Calculated properties

* Ba2Zn2SiSn (P-6m2): HSE06 (remark: doubtful: it includes the strain energy of another functional's geometry) ΔE_f -0.49 eV atom⁻¹
* PdNiGe (#189): HSE06 (remark: doubtful: it includes the strain energy of another functional's geometry) ΔE_f -0.54 eV atom⁻¹